## rhombohedral LaAlO3 (R-3c), -2% biaxial strain in the (0001) plane
PBEsol results
strain normal to the (0001) plane: 0.997 %

## TiNbAlC (titanium niobium aluminum carbide) (#164), biaxial ε<sub>∥</sub> = +1.5%, (0001) plane
PBE results
strain normal to the (0001) plane: -0.874 %